## Mg2Sn3Se5S3 [P213]
r²SCAN+rVV10 results
formation enthalpy: -0.79 eV atom⁻¹

## HfTi5N5 [C2/m]
DFT-r2SCAN results
V/N: 10.8 Å³ per atom

## SmCuAl3 [P4/nmm]
DFT-r2SCAN results
shear modulus G: 52 GPa
Young's modulus (Y): 131 GPa

## MgCu4Sn-type PrMgNi4
DFT-r2SCAN results
remark: 4f moments left out; the magnetic order is undecided
magnetization M: 0.11 Bohr magnetons per atom